{"formula": "w-ZnO with 4.17% Y and 2.08% compensating vacancies on the cation sublattice", "case": "stress-free, one quasi-random Zn45Y2O48 cell", "xc": "r²SCAN+rVV10", "effective number of nearest neighbors of Zn": 4.0, "mean bond length around Zn [angstrom]": 1.968, "effective number of nearest neighbors of Y": 4.6, "mean bond length around Y [angstrom]": 2.199, "effective number of nearest neighbors of O": 3.9, "mean bond length around O [angstrom]": 1.973}
{"formula": "tetragonal (P42/nmc) Hf0.5Zr0.5O2 with Zn on 6.25% of the cation sites and W on 6.25% of the cation sites", "case": "stress-free, one quasi-random Hf14Zr14Zn2W2O64 cell", "xc": "r²SCAN+rVV10", "remark": "the tetragonal cell is distorted, and is tetragonal only on average", "effective number of nearest neighbors of Zn": 4.2, "mean bond length around Zn [angstrom]": 2.013, "effective number of nearest neighbors of Hf": 6.2, "mean bond length around Hf [angstrom]": 2.120, "effective number of nearest neighbors of Zr": 6.3, "mean bond length around Zr [angstrom]": 2.133}
{"formula": "ZnO in the flat-layer P6_3/mmc-type hexagonal structure (planarity imposed), 8.33% of cation sites occupied by Be", "case": "clamped to the wurtzite phase's (0001) plane at -1% biaxial strain, one quasi-random Zn44Be4O48 cell", "xc": "r²SCAN+rVV10", "effective number of nearest neighbors of Zn": 3.3, "mean bond length around Zn [angstrom]": 1.881, "effective number of nearest neighbors of Be": 3.0, "mean bond length around Be [angstrom]": 1.527, "effective number of nearest neighbors of O": 2.9, "mean bond length around O [angstrom]": 1.805}
{"formula": "w-ZnO:Cd with Cd at 8.33% of cation sites", "case": "(0001) film at +3% biaxial strain, one quasi-random Zn44Cd4O48 cell", "xc": "r²SCAN+rVV10", "effective number of nearest neighbors of Zn": 4.0, "mean bond length around Zn [angstrom]": 1.990, "effective number of nearest neighbors of Cd": 4.0, "mean bond length around Cd [angstrom]": 2.192, "effective number of nearest neighbors of O": 3.9, "mean bond length around O [angstrom]": 1.999}
{"formula": "perovskite BaTiO3 with 1 Zn for Ba in 8 formula units", "case": "stress-free, space group P4mm", "xc": "r²SCAN+rVV10", "remark": "not checked against measurements", "effective number of neighbours coordinating zinc": 4, "largest Zn displacement magnitude u_max from ideal positions [angstrom]": 1.25, "mean bond distance around Ti [angstrom]": 1.937, "d_min of Ti bonds [angstrom]": 1.789, "effective number of neighbours coordinating titanium": 5, "largest Ti displacement magnitude u_max from ideal positions [angstrom]": 0.29}
{"formula": "Na/In co-doped zinc-blende ZnO (16.7% Na and 16.7% In, as fractions of cation sites)", "case": "stress-free, one quasi-random Zn32Na8In8O48 cell", "xc": "r²SCAN+rVV10", "effective number of nearest neighbors of Zn": 3.9, "mean bond length around Zn [angstrom]": 1.967, "effective number of nearest neighbors of In": 4.0, "mean bond length around In [angstrom]": 2.064, "effective number of nearest neighbors of Na": 4.0, "mean bond length around Na [angstrom]": 2.214}
{"formula": "Sn-substituted Zn0.67Mg0.33O in the rocksalt structure (cation-site occupancy: 4.17% Sn, 4.17% compensating vacancies)", "case": "stress-free, one quasi-random Zn28Mg16Sn2O48 cell", "xc": "r²SCAN+rVV10", "effective number of nearest neighbors of Zn": 5.8, "mean bond length around Zn [angstrom]": 2.124, "effective number of nearest neighbors of Mg": 5.9, "mean bond length around Mg [angstrom]": 2.100, "effective number of nearest neighbors of Sn": 5.9, "mean bond length around Sn [angstrom]": 2.059}